First-principles data

crystal  case  method  remark  peak cross-section of the O K-edge absorption (1st of 4 peaks) [Mb]  peak cross-section of the O K-edge absorption (2nd of 4 peaks) [Mb]  peak cross-section of the O K-edge absorption (3rd of 4 peaks) [Mb]  peak cross-section of the O K-edge absorption (4th of 4 peaks) [Mb]
a-InGaZnO<sub>4</sub> at a low density of 5.53 g/cm³  O atom (neighbours In at 2.06 Å (which has 5 O), In at 2.10 Å (5 O), In at 2.12 Å (5 O), Zn at 2.23 Å (5 O)), defect-free, quenched sample 4, 1 eV broadening, energy scale calibrated to ZnO's measured peak  r2SCAN with half a core hole  not checked against measurements; a learned potential made the glass  1.05  0.96  0.83  0.63